First-principles data

F/NH-terminated a-Si3N4 (4.3 F/nm², 4.3 NH/nm²), etch step (*N)3SiF + HF(g) + HF(g) → (*N)2SiF2 + *NH + HF(g) (HF breaking the Si-N back bond, with a second HF as the proton's relay), at the Si atom initially bonded to one F (1.58 Å) and three N (1.73, 1.77, 1.80 Å), 1.80 Å bond cleaved, 1.16 nm² surface cell by RPBE//r2SCAN+rVV10 (remark: not checked against measurements; one patch of a glass that a learned potential made; one site of one small amorphous model; the surface is metastable, as it has a lower form) => co-adsorption energy of both molecules before reaction (negative if bound) -0.57 eV
α-cristobalite SiO2(101) surface with 4.9 single silanol groups/nm², reaction O-H* + SiMe3(NHSiMe3) + MeNH2 → O-SiMe3* + SiMe3(NH2) + MeNH2 (first ligand exchange), cell area 1.63 nm² by HSE06-D3(BJ)//r2SCAN+rVV10 (remark: not checked against measurements) => co-adsorption energy of both molecules before reaction (negative if bound) -1.81 eV, reaction energy (from the separated reactants to the separated products) -0.79 eV, reaction energy (from the separated reactants to the separated products, at the best site found) -0.88 eV